1. HfNbBi (space group C2/m, monoclinic): DFT-r2SCAN calculated band gap in the presence of spin-orbit coupling 0.00 eV
2. Tl2AgMnBr6 (space group C2/m, monoclinic): r2SCAN+U+rVV10 calculated band gap in the presence of spin-orbit coupling 0.00 eV
3. MgAl10O16 (space group R3m): DFT-HSE06 calculated band gap in the presence of spin-orbit coupling 6.57 eV
4. Ta2NiSe5 (space group Cmcm, orthorhombic): DFT-HSE06 calculated band gap in the presence of spin-orbit coupling 0.00 eV
5. W3Ni2N (space group P4132, cubic): DFT-r2SCAN calculated band gap in the presence of spin-orbit coupling 0.00 eV
6. DyY2In3Te6 (space group C2/m, monoclinic): r2SCAN+rVV10 (remark: 4f levels left out) calculated band gap in the presence of spin-orbit coupling 0.00 eV
7. RbNiPu2S4 (space group Cmcm): DFT-r2SCAN calculated band gap in the presence of spin-orbit coupling 0.00 eV
8. Ba3Zn2NpO9 (space group P-3m1, trigonal): DFT-r2SCAN calculated band gap in the presence of spin-orbit coupling 0.00 eV
9. La3SbN (space group P4/mbm, tetragonal): r2SCAN+rVV10 calculated band gap in the presence of spin-orbit coupling 0.00 eV
10. CaMg2Au2In2 (space group R-3m): DFT-r2SCAN calculated band gap in the presence of spin-orbit coupling 0.00 eV
11. Ta3Mn8Ga (space group P3m1, trigonal): DFT-r2SCAN calculated band gap in the presence of spin-orbit coupling 0.00 eV
12. AgIn3Sn (space group Fmmm, orthorhombic): DFT-r2SCAN calculated band gap in the presence of spin-orbit coupling 0.00 eV
13. Ba2Pt3AgSi4 (space group P-4m2, tetragonal): DFT-r2SCAN calculated band gap in the presence of spin-orbit coupling 0.00 eV
14. Ba2CuAu3Ga4 (space group P-4m2, tetragonal): DFT-r2SCAN calculated band gap in the presence of spin-orbit coupling 0.00 eV
15. AuSn2Sb (space group R3m, rhombohedral): r2SCAN+rVV10 calculated band gap in the presence of spin-orbit coupling 0.00 eV
16. Y3MgCuAu2In2 (space group Amm2): DFT-r2SCAN calculated band gap in the presence of spin-orbit coupling 0.00 eV
17. LaYAu2 (space group Amm2, orthorhombic): DFT-r2SCAN calculated band gap in the presence of spin-orbit coupling 0.00 eV
18. CaAc3Mn4O12 (space group Amm2, orthorhombic): r2SCAN+U calculated band gap in the presence of spin-orbit coupling 0.00 eV
19. V12Sn3P (space group Pmmm, orthorhombic): DFT-r2SCAN calculated band gap in the presence of spin-orbit coupling 0.00 eV
20. FeCoPt2 (space group I4/mmm, tetragonal): DFT-r2SCAN calculated band gap in the presence of spin-orbit coupling 0.00 eV
21. Ca3La5Te8 (space group R-3m, rhombohedral): r2SCAN+rVV10 calculated band gap in the presence of spin-orbit coupling 0.00 eV
22. Hf2Ni2Zn3 (space group C2/m, monoclinic): DFT-r2SCAN calculated band gap in the presence of spin-orbit coupling 0.00 eV
23. Y2MgIr3Ga4 (space group P-4m2): DFT-r2SCAN calculated band gap in the presence of spin-orbit coupling 0.00 eV
24. NiZrTe2 (space group Cmce): r2SCAN+rVV10 calculated band gap in the presence of spin-orbit coupling 0.00 eV